According to r2SCAN, SiGeN2 (space group Pmn21) has a formation energy of -0.53 eV per atom.

At the vdW-DF-cx level, SnHf2S4Se2 (space group No. 164) (remark: doubtful: the gap is so narrow that the bands may be inverted) shows a hole mass (harmonic mean over directions) of 0.556 m_e.

At the r2SCAN level, Sn2Ag2CaBa (space group No. 44) shows a lattice constant a of 4.921 Å, a lattice constant b of 7.945 Å, a lattice constant c of 8.469 Å, a density of 6.325 g/cm³, a mean distance to the nearest neighbour of 3.007 Å and a shortest distance from Sn to its first shell of neighbours of 2.851 Å.

According to r²SCAN+rVV10, AlInTe2 (space group No. 8) has a mean electron effective mass of 0.31 electron masses.

According to PBEsol, Zn2Pt2Rh2NbTi (space group No. 21) has a bulk modulus of 226 GPa.

According to HSE03, L12 trinickel silicide has a volume of 10.4 Å³ per atom.

According to GFN1-xTB (tight binding), AlB3N4 (space group No. 215) (at 16 GPa) has a volume of 6.9 Å³ per atom.

According to optB88-vdW, SnAlTi4C2 (space group No. 187) has a density of states within about 0.2 eV of the Fermi level of 0.370 states/eV per atom.

According to MACE-MPA-0 (machine-learned potential), zirconium orthogermanate (space group No. 109) has a lowest optical phonon at the zone centre (negative if imaginary) of 81.30 cm⁻¹.

At the r2SCAN level, InAg3 (space group No. 194) (at the lattice parameters of Pd3In) shows a resistivity at 300 K of 3.7 μΩ cm.

At the PBEsol level, AlAu2Mg (space group No. 123) shows a resistivity at 300 K of 9.5 μΩ cm.

At the PBEsol level, InCl (space group Cmcm) (remark: doubtful) shows a static dielectric constant of 47.3.

At the PET-OMat-S (machine-learned potential) level, stannite Cu2HgSiTe4 (space group I-42m) (+0.8% uniaxial strain along [100]) shows a lowest optical phonon at the zone centre (negative if imaginary) of 31.53 cm⁻¹.

At the r2SCAN level, TaZrSi2 (space group No. 11) shows a volume of 16.3 Å³ per atom.

According to r2SCAN, TaNbCo4B4 (space group Cmmm) has a mean distance from Ta to its 16 nearest neighbours of 2.621 Å.

According to MACE-MPA-0 (machine-learned potential), GaAu2Mn (space group No. 225) has a volume of 16.8 Å³ per atom.